Computed values

orthorhombic WCoPt (Imm2, No. 44) by DFT (r2SCAN) → electronic DOS in a window of about ±0.4 eV centered on the Fermi energy 0.803 states/eV per atom
monoclinic NbW₃Ni₄Ge₄ (Pm, No. 6) by hybrid DFT (HSE06) → electronic DOS in a window of about ±0.4 eV centered on the Fermi energy 0.296 states/eV per atom, mixing energy relative to NbNiGe and WNiGe in the Pnma structure -11.30 meV/atom
monoclinic HfTi₃VN₅ (Cm, No. 8), neutral vanadium-on-Ti antisite (site 3 of 3), 30-atom cell by r²SCAN-L → electronic DOS in a window of about ±0.4 eV centered on the Fermi energy 0.431 states/eV per atom
tetragonal YZr₄N₄ (I4/m, No. 87), P-for-N substitution, 1 in 16 by DFT (LDA) → electronic DOS in a window of about ±0.4 eV centered on the Fermi energy 0.352 states/eV per atom
monoclinic Ag₃TeS₃ (P2₁/m, No. 11) by DFT (r2SCAN) → electronic DOS in a window of about ±0.4 eV centered on the Fermi energy 0.209 states/eV per atom
hexagonal Sr₂RuGa₃ (P6₃/mmc, No. 194), neutral Ru vacancy, 36-atom cell by optB88-vdW → electronic DOS in a window of about ±0.4 eV centered on the Fermi energy 0.631 states/eV per atom
hexagonal Ba₃Sr₃Ca (P6₃/m, No. 176), Na-for-Ca substitution, 16.7% Na by DFT (r2SCAN) → electronic DOS in a window of about ±0.4 eV centered on the Fermi energy 1.452 states/eV per atom
Zr2Si (I4/mcm), Re substituting for Si, 12.5% Re by DFT (PBEsol) → electronic DOS in a window of about ±0.4 eV centered on the Fermi energy 0.769 states/eV per atom
tetragonal HfZrTi₃N₅ (I4mm, No. 107), C-for-N substitution (next to 1 Hf, 4 Ti and 1 Zr), 4% C by BEEF-vdW → electronic DOS in a window of about ±0.4 eV centered on the Fermi energy 0.420 states/eV per atom
Zn2In2GaGe (P1) by DFT (PBEsol) → electronic DOS in a window of about ±0.4 eV centered on the Fermi energy 0.354 states/eV per atom, mixing energy relative to ZnInGa and ZnInGe in the C2/m structure -2.392 meV/atom
Fe6SnSi (P4/mmm), Sb substituting for Sn, 1 in 4 by DFT (LDA) → electronic DOS in a window of about ±0.4 eV centered on the Fermi energy 1.054 states/eV per atom, spin polarisation near the Fermi level -8.36 %, total magnetic moment per cell 40.76 μB, maximum local spin moment 2.543 μB
θ-tantalum mononitride (P6̄m2, No. 187), H-for-N substitution, 5.56% H by hybrid DFT (HSE06) → electronic DOS in a window of about ±0.4 eV centered on the Fermi energy 0.171 states/eV per atom